First-principles data

| compound | system | method | remark | result |
|---|---|---|---|---|
| acid dissociation [Zr(C2H4NO2)(OH)3(H2O)] ⇌ [Zr(C2H4NO2)(OH)4]⁻ + H⁺ in water | ligand, in any protonation state: glycinate | ωB97M-V/SMD//B3LYP-D4 with 12 explicit outer waters plus a DLPNO-CCSD(T) correction found without them | the same calculation in ωB97M-V/SMD missed its lab check; the method's mean absolute error on like measurements is 1.9 log units | pK_a at 25 °C 8.2 |
| the aqueous equilibrium [Ga(C6H6O7)(H2O)4]⁺ ⇌ [Ga(C6H5O7)(H2O)3] + H2O + H⁺ | ligand, in any protonation state: citrate | LC-ωPBE-D3(BJ)/SMD//B3LYP-D4 with no outer waters and a literature proton hydration energy | the same calculation in ωB97M-V/SMD missed its lab check; the method's mean absolute error on like measurements is 4.1 log units | pK_a at 25 °C -0.7 |
| the aqueous equilibrium [Ni(C6H5O7)(H2O)3]⁻ ⇌ [Ni(C6H5O7)(OH)(H2O)2]²⁻ + H⁺ | ligand, in any protonation state: citrate | ωB97M-V/SMD//B3LYP-D4 with no outer waters and a literature proton hydration energy | this method missed its lab check; the method's mean absolute error on like measurements is 4.1 log units | pK_a at 25 °C 13.3; Δ_rG° at 25 °C 75.9 kJ/mol |
| ionization equilibrium [CaCl(H2O)6]⁺ ⇌ H⁺ + [CaCl(OH)(H2O)4] + H2O in aqueous media | - | r2SCAN-D4/SMD//B3LYP-D4 with 12 explicit outer waters | the same calculation in ωB97M-V/SMD missed its lab check; the method's mean absolute error on like measurements is 2.6 log units; a species may have a lower form | pK_a at 25 °C 9.8 |
| the aqueous equilibrium C4H6O4 ⇌ C4H5O4⁻ + H⁺ | ligand, in any protonation state: succinate | ωB97M-V/SMD//B3LYP-D4 with 12 explicit outer waters plus a DLPNO-CCSD(T) correction found without them | the method's mean absolute error on like measurements is 1.0 log units | pK_a at 25 °C 5.4 |
| ionization equilibrium [Cu(C2H3O2)(H2O)5]⁺ ⇌ H⁺ + [Cu(C2H3O2)(OH)(H2O)3] + H2O in aqueous media | ligand, in any protonation state: acetate | ωB97M-V/C-PCM//B3LYP-D4 with no outer waters and a literature proton hydration energy | the same calculation in ωB97M-V/SMD missed its lab check | pK_a at 25 °C 5.8 |
| ionization equilibrium [Zn(C3H3O4)(H2O)5]⁺ ⇌ H⁺ + [Zn(C3H2O4)(H2O)4] + H2O in aqueous media | ligand, in any protonation state: malonate | PBE0-D3(BJ)/SMD//B3LYP-D4 with no outer waters and a literature proton hydration energy | the same calculation in ωB97M-V/SMD missed its lab check; the method's mean absolute error on like measurements is 4.1 log units | pK_a at 25 °C 2.0 |
| acid dissociation C3H5O3⁻ ⇌ C3H4O3²⁻ + H⁺ in aqueous solution | ligand, in any protonation state: L-lactate | ωB97M-V/SMD//B3LYP-D4 with 12 explicit outer waters plus a DLPNO-CCSD(T) correction found without them | the method's mean absolute error on like measurements is 1.0 log units | pK_a at 25 °C 17.0 |
| acid dissociation [SnCl3(OH)(H2O)2] ⇌ [SnCl3(OH)2(H2O)]⁻ + H⁺ in water | - | ωB97M-V/SMD//B3LYP-D4 with no outer waters and a literature proton hydration energy | this method missed its lab check; the method's mean absolute error on like measurements is 4.1 log units | pK_a at 25 °C -0.2; Δ_rG° at 25 °C -1.0 kJ/mol |
| the aqueous equilibrium C5H8O2 ⇌ C5H7O2⁻ + H⁺ | ligand, in any protonation state: acetylacetonate | LC-ωPBE-D3(BJ)/SMD//B3LYP-D4 with no outer waters and a literature proton hydration energy | the same calculation in ωB97M-V/SMD missed its lab check; the method's mean absolute error on like measurements is 3.8 log units | pK_a at 25 °C 16.7 |
| dissociation C6H9NO6 ⇌ C6H8NO6⁻ + H⁺ in water | ligand, in any protonation state: nitrilotriacetate | ωB97M-V/SMD//B3LYP-D4 with 12 explicit outer waters | the method's mean absolute error on like measurements is 1.1 log units; a structure keeps a stray imaginary mode | pK_a at 25 °C 1.2; Δ_rG° at 25 °C 6.6 kJ/mol |
| acid dissociation [Hf(C6H5O7)(OH)(H2O)3] ⇌ [Hf(C6H5O7)(OH)2(H2O)2]⁻ + H⁺ in water | ligand, in any protonation state: citrate | ωB97M-V/SMD//B3LYP-D4 with 12 explicit outer waters | this method missed its lab check; the method's mean absolute error on like measurements is 1.6 log units | pK_a at 25 °C 6.9; Δ_rG° at 25 °C 39.4 kJ/mol |
| ionization equilibrium [Pb(H2PO4)(H2O)4]⁺ ⇌ H⁺ + [Pb(HPO4)(H2O)3] + H2O in aqueous media | ligand, in any protonation state: phosphate | PBE0-D3(BJ)/SMD//B3LYP-D4 with no outer waters and a literature proton hydration energy | the same calculation in ωB97M-V/SMD missed its lab check; the method's mean absolute error on like measurements is 4.1 log units | pK_a at 25 °C 3.7 |
| the aqueous equilibrium [MnCl3(H2O)2]⁻ ⇌ [MnCl3(OH)]²⁻ + H2O + H⁺ | - | PBE0-D3(BJ)/SMD//B3LYP-D4 with 12 explicit outer waters | the same calculation in ωB97M-V/SMD missed its lab check; the method's mean absolute error on like measurements is 2.2 log units | pK_a at 25 °C 8.0 |
| acid–base equilibrium [In(HSO4)(H2O)5]²⁺ ⇌ H⁺ + [In(SO4)(H2O)5]⁺ in aqueous medium | ligand, in any protonation state: sulfate | ωB97M-V/SMD//B3LYP-D4 with no outer waters and a literature proton hydration energy | this method missed its lab check; the method's mean absolute error on like measurements is 4.1 log units | pK_a at 25 °C -9.1; Δ_rG° at 25 °C -51.9 kJ/mol |
| reaction [Ga(NH3)3(H2O)3]³⁺ ⇌ [Ga(NH3)3(OH)(H2O)2]²⁺ + H⁺ in aqueous solution | - | ωB97M-V/SMD//B3LYP-D4 with 12 explicit outer waters plus a DLPNO-CCSD(T) correction found without them | the same calculation in ωB97M-V/SMD missed its lab check; the method's mean absolute error on like measurements is 1.9 log units | pK_a at 25 °C 1.8 |
| acid–base equilibrium [Cd(NH2OH)(H2O)5]²⁺ ⇌ H⁺ + [Cd(NH2OH)(OH)(H2O)4]⁺ in aqueous medium | ligand, in any protonation state: hydroxylamine | ωB97M-V/SMD//B3LYP-D4 with 12 explicit outer waters | this method missed its lab check; the method's mean absolute error on like measurements is 1.6 log units | pK_a at 25 °C 8.3; Δ_rG° at 25 °C 47.1 kJ/mol |
| aqueous equilibrium [CdF3(H2O)2]⁻ ⇌ [CdF3(OH)]²⁻ + H2O + H⁺ | - | ωB97M-V/C-PCM//B3LYP-D4 with no outer waters and a literature proton hydration energy | the same calculation in ωB97M-V/SMD missed its lab check | pK_a at 25 °C 13.8 |
| acid–base equilibrium [Co(NH2OH)(H2O)5]²⁺ ⇌ H⁺ + [Co(NH2OH)(OH)(H2O)4]⁺ in aqueous medium | ligand, in any protonation state: hydroxylamine | PBE0-D3(BJ)/SMD//B3LYP-D4 with no outer waters and a literature proton hydration energy | the same calculation in ωB97M-V/SMD missed its lab check; the method's mean absolute error on like measurements is 4.1 log units | pK_a at 25 °C 6.6 |
| the aqueous equilibrium [Pd(OH)3(H2O)]⁻ ⇌ [Pd(OH)4]²⁻ + H⁺ | - | r2SCAN-D4/SMD//B3LYP-D4 with no outer waters and a literature proton hydration energy | the same calculation in ωB97M-V/SMD missed its lab check; the method's mean absolute error on like measurements is 4.0 log units | pK_a at 25 °C 13.6 |
| the aqueous equilibrium [MoO2F(OH)(H2O)2] ⇌ [MoO3F(H2O)2]⁻ + H⁺ | - | ωB97M-V/SMD//B3LYP-D4 with 12 explicit outer waters | this method missed its lab check; the method's mean absolute error on like measurements is 1.6 log units | pK_a at 25 °C 3.5; Δ_rG° at 25 °C 19.7 kJ/mol |
| reaction [Ir(NH3)(H2O)5]³⁺ ⇌ [Ir(NH3)(OH)(H2O)4]²⁺ + H⁺ in aqueous solution | - | PBE0-D3(BJ)/SMD//B3LYP-D4 with no outer waters and a literature proton hydration energy | the same calculation in ωB97M-V/SMD missed its lab check; the method's mean absolute error on like measurements is 4.1 log units | pK_a at 25 °C -0.9 |
| acid dissociation [Ru(C2H5O7P2)(H2O)4] ⇌ [Ru(C2H5O7P2)(OH)(H2O)3]⁻ + H⁺ in water | ligand, in any protonation state: 1-hydroxyethane-1,1-diphosphonate | ωB97M-V/C-PCM//B3LYP-D4 with no outer waters and a literature proton hydration energy | the same calculation in ωB97M-V/SMD missed its lab check | pK_a at 25 °C 0.3 |
| the aqueous equilibrium H2S ⇌ HS⁻ + H⁺ | ligand, in any protonation state: sulfide | LC-ωPBE-D3(BJ)/SMD//B3LYP-D4 with no outer waters and a literature proton hydration energy | the same calculation in ωB97M-V/SMD missed its lab check; the method's mean absolute error on like measurements is 3.8 log units | pK_a at 25 °C 16.5 |